| Compound | Space group | measured | Functional | Result |
|---|---|---|---|---|
| rhombohedral B<sub>7</sub>O<sub>9</sub>Cl<sub>3</sub> | R3 | - | r2SCAN | E<sub>form</sub> -2.21 eV atom⁻¹ |
| orthorhombic antimony phosphate | Fddd | SbPO4 (P21/m): density = 4.45 g/cm³ (X-ray density) | r2SCAN | crystal density 3.04 g/cc; decomposition energy ΔE<sub>d</sub> (compound minus competing phases) 48 meV per atom; crystal binding energy relative to isolated atoms 4.86 eV atom⁻¹ |